Computed values

BN4Sc3 (P3m1) was studied in GW (G₀W₀@PBE), where its calculated smallest valence-to-conduction band gap at the same k-point equals 3.289 eV.
intermetallic FePt2Ni (Pmmm) was studied in PBE (remark: doubtful: it includes the strain energy of another functional's geometry), where its formation energy per atom equals -0.18 eV/atom.
Within r2SCAN, intermetallic MoOsHgZn (P4mm) (at 8 GPa) is found to have a mean density of states in a window of roughly ±0.2 eV centred on EF of 0.664 states/eV per atom and a mean Fermi speed of 4.869 10⁵ m/s.
Mg2CdZnO4 (Amm2) was studied in MACE-MPA-0 (machine-learned potential), where its formation energy per atom equals -2.02 eV/atom.
VPtTe4 (P2/m) (+2.25% shear strain between [100] and [010]) was studied in optB88-vdW, where its net magnetization equals 0.27 μ_B/atom.
LaLiGa3 (I-4m2) was studied in PET-MAD-S 1.6 (machine-learned potential), where its average volume per atom equals 19.8 Å^3/atom.
Within PBE, Heusler GeMnRh2 (Fm-3m) is found to have a formation energy per atom of -0.43 eV/atom.
Within mBJ, ScGaAl2N4 (Pm) (+1.6% biaxial strain in the (001) plane, other dimensions held) is found to have a me* of 0.36 m_e.